Calculated properties

Formula  Space group  System  Theory  Result
ZrCl4  C2/c  -  PBE+D3(BJ)  lowest optical phonon at the zone centre (negative if imaginary) 50.54 cm⁻¹; mean electronic relative permittivity 3.377; long-wavelength refractive index (mean over directions) 1.838
D022 NbAl3  -  -  PW91  volume 16.1 Å³ per atom
TiRu2IrO8  P2/m  +1.6% uniaxial strain along [100]  PBEsol  calculated band gap 0.00 eV
EuY4Ge2Si2  Cmce  -  PBE+U  lattice constant a 15.00 Å; lattice constant b 7.729 Å; lattice constant c 7.675 Å
Y9Sc2InN12  C2/m  +1% uniaxial strain along [001]  PBE  longest distance from In to its first shell of neighbours 2.444 Å; mean transverse strain -0.192 %
NbCo2Pt  P4/mmm  -2% uniaxial strain parallel to [110]  PBEsol  volume 12.7 Å³ per atom
Ag4CuAl5  P-6m2  at 1.5 GPa  AM05  calculated band gap 0.00 eV
SnMgO2  -  sheet, +3% uniaxial strain along a shortest lattice vector, other dimensions held  r2SCAN  calculated smallest direct gap 3.398 eV
Na2Fe3PdO6  R-3m  -  PBE+U  formation energy -1.43 eV per atom
CdCrSeTe  R3m  -  PET-OMat-S (machine-learned potential)  elastic constant C44 7.45 GPa; Poisson's ratio (Hill average) 0.398; longitudinal speed of sound in a polycrystal 3.181 km/s; transverse speed of sound in a polycrystal 1.310 km/s; elastic Debye temperature 142.5 K
CuAu-ordered InGaSb2  P-4m2  -  PBEsol  volume 31.5 Å³ per atom
SnGe3Se3Te  Pm  +1.5% uniaxial strain parallel to [010]  HSE06@PBE  calculated band gap 0.92 eV